We ran HSE06+D3(BJ) on a neutral vacancy on the titanium sublattice in MoTiS2Se2 (No. 156) (relative to the pure elements, supercell of 24 atoms) (remark: doubtful: it includes the strain energy of another functional's geometry) and found that its formation energy E_f is 5.01 eV.

When neutral interstitial argon in GaTlO2 (No. 46) (relative to the pure elements, supercell of 32 atoms) is calculated with HSE06 (remark: doubtful: it includes the strain energy of another functional's geometry), the formation energy E_f is 4.10 eV.

When a neutral S vacancy (3-fold site) in BaScAuS3 (Cmcm) (36-atom cell, from the pure elements) is calculated with HSE06 (remark: doubtful: it includes the strain energy of another functional's geometry), the formation energy E_f is 1.68 eV.

We ran HSE06 on a neutral niobium antisite on the rhodium site in RhNb3 (No. 123) (niobium-rich, 32 atoms/cell) (remark: doubtful: it includes the strain energy of another functional's geometry) and found that its formation energy E_f is -0.62 eV.

We ran LDA on a neutral vacancy on the yttrium sublattice (site 1 of 2) in AgY2NaSe4 (No. 10) (relative to the pure elements, supercell of 32 atoms) (remark: doubtful: it includes the strain energy of another functional's geometry) and found that its formation energy E_f is 6.52 eV.

We ran HSE06 on neutral interstitial boron in PdPt5 (No. 123) (platinum-rich, 24 atoms/cell) (remark: doubtful: it includes the strain energy of another functional's geometry) and found that its formation energy E_f is -1.04 eV.

We ran PBEsol on a neutral yttrium antisite on the scandium site (site 3 of 4) in GaSc2YN4 (No. 160) (relative to the pure elements, supercell of 48 atoms) and found that its formation energy E_f is 0.54 eV.

When a neutral V-on-Pt antisite in V2RhPt (Cmmm) (32-atom cell, from the pure elements) is calculated with optPBE-vdW (remark: doubtful: it includes the strain energy of another functional's geometry), the formation energy E_f is 1.47 eV.

We ran SOGGA on a neutral vacancy on the indium sublattice in InPd6Hf (No. 123) (relative to the pure elements, supercell of 32 atoms) and found that its formation energy E_f is 3.95 eV.

When a neutral Li vacancy in Cs2LiYI6 (Fm-3m) (40-atom cell, from the pure elements) is calculated with AM05 (remark: doubtful: it includes the strain energy of another functional's geometry), the formation energy E_f is 2.74 eV.

We ran PBEsol on a neutral vacancy on the zinc sublattice (site 2 of 3) in SnZn6Ag6 (No. 12) (relative to the pure elements, supercell of 26 atoms) and found that its formation energy E_f is 0.75 eV.

When a neutral vacancy on the boron sublattice in Mn3B2 (No. 127) (manganese-rich, 40 atoms/cell) is calculated with r2SCAN, the formation energy E_f is 1.24 eV.

We ran PET-OMat-S (machine-learned potential) on a neutral vacancy on the phosphorus sublattice (site 2 of 6) in Al4Ga3P6Sb (No. 160) (relative to the pure elements, supercell of 42 atoms) and found that its formation energy E_f is 3.88 eV.

When a neutral Na vacancy in NaGeCl3 (R3c) (30-atom cell, from the pure elements) is calculated with PBEsol, the formation energy E_f is 3.42 eV.

We ran HSE06 on a neutral vacancy on the gallium sublattice (site 3 of 3) in Ga4Pd3IrY2 (No. 115) (relative to the pure elements, supercell of 30 atoms) (remark: doubtful: it includes the strain energy of another functional's geometry) and found that its formation energy E_f is 1.93 eV.

When a neutral vacancy on the niobium sublattice in ZnNb4Si (No. 124) (relative to the pure elements, supercell of 24 atoms) is calculated with optB88-vdW (remark: doubtful: it includes the strain energy of another functional's geometry), the formation energy E_f is 2.94 eV.